Calculated properties

[MACE-MPA-0 (machine-learned potential)] Cu2NiSi (I-4m2): volume = 11.4 Å³ per atom
[MACE-MPA-0 (machine-learned potential)] Pt3PdLa4Si4 (C2): volume = 22.6 Å³ per atom